Simulation summary

crystal & space group & method & result \\
\hline
Al$_2$B$_2$P$_3$As & #156 & BEEF-vdW & elastic Debye temperature 581.4 K \\
BaB2SiS6 & P1 & HSE06+BSE & refractive index at 589 nm with excitons 2.585 \\
ordered Sn$_{0.25}$Ge$_{0.75}$Te & #160 & PBEsol & highest zone-centre vibration of the computed cell 134.7 cm⁻¹; energy of mixing from GeTe and SnTe in the R3m structure 21.36 meV/atom \\
NbWSiC$_3$ & #156 & BEEF-vdW & volume 12.5 Å³ per atom \\